r2SCAN predicts that Na2LaNdTe4 in Cm has a D_calc of 5.12 g/cm³ and an energy above the convex hull of competing phases of 26 meV atom⁻¹. r²SCAN+rVV10 gives InGa14Sb3As12 in I-4 a D_calc of 5.44 g/cm³, an energy above the convex hull of competing phases of 20 meV atom⁻¹ and an atomisation energy per atom of 3.38 eV per atom. r2SCAN gives Mn4Rh3Te4 in I-42m a D_calc of 7.69 g/cm³, an energy above the convex hull of competing phases of 64 meV atom⁻¹, an atomisation energy per atom of 3.92 eV per atom and a DOS at the Fermi level of 0.38 per eV per atom. r2SCAN gives ordered NiGe0.5Si0.5 in P21/c a D_calc of 7.18 g/cm³, an energy above the convex hull of competing phases of 31 meV atom⁻¹, an atomisation energy per atom of 4.83 eV per atom and a DOS at the Fermi level of 0.27 per eV per atom. r2SCAN predicts that Rb5AgP2 in R-3m has a D_calc of 3.62 g/cm³, an energy above the convex hull of competing phases of 8 meV atom⁻¹ and an atomisation energy per atom of 2.02 eV per atom. r²SCAN+rVV10 gives Li2Sr3CuAs3 in Cmcm a D_calc of 4.54 g/cm³ and an atomisation energy per atom of 3.60 eV per atom. r2SCAN predicts that PtSi2 in Fm-3m has a D_calc of 8.71 g/cm³, an energy above the convex hull of competing phases of 31 meV atom⁻¹, an atomisation energy per atom of 5.43 eV per atom and a DOS at the Fermi level of 0.25 per eV per atom. PBEsol gives IrPd3Al2Bi in P4/nmm a D_calc of 11.51 g/cm³, an energy above the convex hull of competing phases of 38 meV atom⁻¹ and a DOS at the Fermi level of 0.31 per eV per atom. r²SCAN+U predicts that cadmium pyrovanadate in Fd-3m has a D_calc of 5.96 g/cm³ and an energy above the convex hull of competing phases of 103 meV atom⁻¹. r2SCAN predicts that PrCo2Ga in Pmma has a D_calc of 7.56 g/cm³, an energy above the convex hull of competing phases of 61 meV atom⁻¹ and a DOS at the Fermi level of 0.59 per eV per atom. Measurements on RuB2 (Pmmn) find a density of 7.567 g/cm³ (X-ray). r2SCAN gives ruthenium diboride in P63/mmc a D_calc of 7.63 g/cm³, an energy above the convex hull of competing phases of 51 meV atom⁻¹, an atomisation energy per atom of 6.49 eV per atom and a DOS at the Fermi level of 0.46 per eV per atom. r2SCAN predicts that In2Sn2O7 in Fd-3m has a D_calc of 7.17 g/cm³, an energy above the convex hull of competing phases of 100 meV atom⁻¹ and an atomisation energy per atom of 4.60 eV per atom. PBEsol gives Ta2W9As in P4/nmm a D_calc of 18.16 g/cm³, an energy above the convex hull of competing phases of 84 meV atom⁻¹ and a DOS at the Fermi level of 0.36 per eV per atom. r2SCAN predicts that LiSc4Fe3Ir8 in Pm-3m has a D_calc of 13.14 g/cm³, an energy above the convex hull of competing phases of 95 meV atom⁻¹, an atomisation energy per atom of 6.13 eV per atom and a DOS at the Fermi level of 0.26 per eV per atom. r2SCAN predicts that SrTa2As2O9 in R-3m has a D_calc of 5.86 g/cm³, an energy above the convex hull of competing phases of 58 meV atom⁻¹ and an atomisation energy per atom of 6.01 eV per atom. r2SCAN predicts that LiMgHf2B6 in P21/m has a D_calc of 6.82 g/cm³, an energy above the convex hull of competing phases of 19 meV atom⁻¹, an atomisation energy per atom of 6.02 eV per atom and a DOS at the Fermi level of 0.12 per eV per atom. r²SCAN+rVV10 predicts that CsK2LiBaMg3F12 in Cmcm has a D_calc of 4.04 g/cm³, an energy above the convex hull of competing phases of 25 meV atom⁻¹ and an atomisation energy per atom of 4.77 eV per atom. r2SCAN gives K2Pt in I4/mcm a D_calc of 4.76 g/cm³, an atomisation energy per atom of 2.47 eV per atom and a DOS at the Fermi level of 0.42 per eV per atom. r²SCAN+rVV10 gives B3ON2F in Pnma a D_calc of 2.32 g/cm³, an energy above the convex hull of competing phases of 28 meV atom⁻¹ and an atomisation energy per atom of 6.58 eV per atom. r2SCAN gives Hf6Pb3C4 in P-6m2 a D_calc of 12.59 g/cm³, an energy above the convex hull of competing phases of 32 meV atom⁻¹, an atomisation energy per atom of 6.71 eV per atom and a DOS at the Fermi level of 0.40 per eV per atom. r2SCAN predicts that Cu2PtI5 in I4/m has a D_calc of 6.82 g/cm³, an energy above the convex hull of competing phases of 75 meV atom⁻¹, an atomisation energy per atom of 2.62 eV per atom and a DOS at the Fermi level of 0.10 per eV per atom. In the lab, TiAl3 (I4/mmm) shows a density of 3.4 g/cm³. r2SCAN gives TiAl3 in R-3m a D_calc of 3.26 g/cm³, an energy above the convex hull of competing phases of 294 meV atom⁻¹, an atomisation energy per atom of 4.01 eV per atom and a DOS at the Fermi level of 0.50 per eV per atom. r2SCAN gives Ni6In2C in Fm-3m a D_calc of 9.28 g/cm³, an atomisation energy per atom of 4.59 eV per atom and a DOS at the Fermi level of 0.756 per eV per atom. r2SCAN predicts that Si3CO4 in C2/c has a D_calc of 2.45 g/cm³, an energy above the convex hull of competing phases of 39 meV atom⁻¹ and an atomisation energy per atom of 6.42 eV per atom. r2SCAN predicts that Tc2MnPd3 in P-62m has a D_calc of 10.94 g/cm³, an energy above the convex hull of competing phases of 290 meV atom⁻¹, an atomisation energy per atom of 4.65 eV per atom and a DOS at the Fermi level of 0.86 per eV per atom. LAK gives Sr32Mg16AlP31 in Cm a D_calc of 3.17 g/cm³ and an energy above the convex hull of competing phases of 22 meV atom⁻¹. r2SCAN gives Gd4NiHf2O12 in P-1 a D_calc of 8.51 g/cm³, an energy above the convex hull of competing phases of 66 meV atom⁻¹ and an atomisation energy per atom of 6.83 eV per atom. Measurements on Pb2MoO5 (C2/m) find a density of 7.1 g/cm³ (single crystal). r2SCAN gives Pb2MoO5 in C2/m a D_calc of 7.01 g/cm³, an energy above the convex hull of competing phases of -4 meV atom⁻¹ and an atomisation energy per atom of 4.98 eV per atom. r2SCAN predicts that MgAl2V3O8 in R-3m has a D_calc of 4.29 g/cm³, an energy above the convex hull of competing phases of 18 meV atom⁻¹ and an atomisation energy per atom of 6.16 eV per atom. r2SCAN predicts that Fe2TcTl in I4/mmm has a D_calc of 11.05 g/cm³, an energy above the convex hull of competing phases of 212 meV atom⁻¹, an atomisation energy per atom of 4.21 eV per atom and a DOS at the Fermi level of 0.60 per eV per atom. r2SCAN gives NaCo2O4 in R-3m a D_calc of 4.57 g/cm³, an atomisation energy per atom of 4.58 eV per atom and a DOS at the Fermi level of 0.248 per eV per atom. r2SCAN predicts that barium ruthenate in R-3m has a D_calc of 6.76 g/cm³, an energy above the convex hull of competing phases of 16 meV atom⁻¹ and an atomisation energy per atom of 5.40 eV per atom.